DFT results

Within r2SCAN meta-GGA, SmPd2Al3 (space group P6/mmm) is found to have a percent change of axes for 1 percent of volume (a) of 0.38 and a percent change of axes for 1 percent of volume (c) of 0.25.